Calculated properties

With DD-r2SCAN, we obtain for C on Si's site next to a vacancy of N in β-Si3N4 (P63/m) (on the N site with 3 Si neighbours at a mean 1.73 Å, net spin 1 μB at charge 0 and 0 μB at charge -1, in a metastable form at charge -1) a ΔQ in the one-dimensional configuration coordinate diagram (0/-1) of 1.97 amu^½ Å and a maximum atomic displacement between charge states 0 and -1 of 0.33 angstrom.
With r²SCAN, we obtain for heavily magnesium-doped GaAlAs2 (P-4m2) with 12.5% gallium-site substitution (1.4×10²¹ cm⁻³) (ordered alloy supercell, periodic charge-neutral doping, pristine r2SCAN lattice constants, SOC not included) (remark: not checked against measurements) an EF depth below EV (undoped host in the RBA, same hole density p) of 0.287 eV and a DOS at the Fermi level in the rigid-band approximation (undoped host, same hole density) of 7.6e+21 per eV per cm³.